Computed values

Compound & Space group & System & Functional & Remark & Result \\
\hline
homogeneous gas-phase protolytic reaction between WH$_{3}$(O)F and H$_{2}$ producing WH$_{4}$(O) and HF & - & - & ωB97X-D3(BJ) & - & ΔS$_{rxn}$ at 298 K and 1 bar 26.9 J/(mol K); zero-point energy correction to the reaction enthalpy 6.7 kJ/mol \\
a 3-atom Re cluster on monolayer 1T-SnS2 & - & lowest form found, including any reaction with the surface & DFT-PBEsol & the same calculation in r2SCAN+rVV10 missed its lab check; it reacts with the surface, and a lower structure may well be missing & energy per atom relative to the bulk metal 1.29 eV; binding energy per atom relative to free atoms (positive = bound) 7.49 eV \\
perovskite SrZrO3 with 1 Sr vacancy and 1 O vacancy in 8 formula units & - & lowest arrangement found, stress-free, space group Pm, pseudocubic axes a ≤ b ≤ c & DFT (LDA) & not checked against measurements; includes local shifts around the defects & mean polar off-centring of zirconium along the a axis 0.017 angstrom; average b-axis polar displacement of zirconium atoms 0.040 angstrom; average Zr polar off-centering along c 0.000 angstrom; P$_{ion}$ (formal charges) 7.1 μC cm⁻² \\
silicon nitride cluster model Si(OH)3-NHSi(OH)3 in the second intermediate state of its NH3-facilitated Si–N hydrolysis in water & - & 3 further explicit waters, etchant at 1 mol/L, associative path; at this point: adduct & ωB97M-V/SMD//B3LYP-D4 & - & Wiberg bond index of the Si–N bond to the leaving group 0.38; IAO charge on the central Si atom 1.86 e; net atomic charge of the leaving N from IAO population analysis -0.97 e \\
non-crystalline InGaZnO$_{4}$ carrying 6.9 OH per nm² of surface & - & C atom (in C6H17HfN2O; bonded to 2 H, N and C; C-N 1.49 Å, C-C 1.52 Å) of the adsorbed product of the step O-Hf(NEtMe)3* + H2O → O-Hf(NEtMe)2(OH)* + HNEtMe (earlier: Hf(NEtMe)4 binds at O-H and loses NEtMe as HNEtMe), areal coverage of 0.86 per square nanometer & r²SCAN ΔSCF on r²SCAN+rVV10 geometries & its lab check passed, but had no case like this; one small patch, and a learned potential made the glass; the surface is metastable, as it has a lower form; the product may have lower forms & BE(C 1s) relative to E$_{vac}$ of the surface prior to adsorption (single-line experimental calibration) 290.16 eV \\
Ni2Al3 & P-3m1 & La migration by the vacancy mechanism, on Ni's site, paired with a vacancy of Ni & RPBE on r²SCAN geometries & not checked against measurements; an upper bound; activation energies built on it missed their lab check & in-plane migration barrier, (001) plane 2.84 eV; upper bound on the barrier to 3D long-range migration, E$_{m}$ 3.34 eV \\
monoclinic HfO2 & P21/c & Ti on Hf's site next to interstitial F, charge -1 & DFT-r2SCAN & - & Q_O (Bader, single atom at r = 2.8 Å from the defect centre) -1.28 e; Q_O (Bader, single atom at r = 3.0 Å from the defect centre) -1.19 e; Q_O (Bader, single atom at r = 3.1 Å from the defect centre) -1.35 e; Q_O (Bader, single atom at r = 3.3 Å from the defect centre) -1.33 e; Q_O (Bader, single atom at r = 3.4 Å from the defect centre) -1.33 e; O Bader charge (mean of 2 atoms, 3.6 Å from defect centre) -1.30 e \\
short-circuited LaNiO$_{3}$(001)/wurtzite GaN(0001)/LaNiO$_{3}$(001) capacitor with NiO$_{2}$-terminated electrodes & - & film of 8 cation planes, electrodes of cubic perovskite LaNiO$_{3}$ strained to match it, single polarization domain & LDA on r²SCAN+rVV10 geometries & the same calculation in HSE06 missed its lab check; an electrode reconstructed; an interface reacted; sensitive to spin; in GaN, electron barriers came out too high and hole barriers too low & electron SBH at the interface on the tail side of the polarization vector 1.00 eV; φ$_{Bn}$ at the interface where P points from the film into the electrode 0.95 eV; hole SBH at the interface on the tail side of the polarization vector 0.98 eV; depth of the valence-band maximum below the electrode Fermi level (P toward the interface) 1.03 eV \\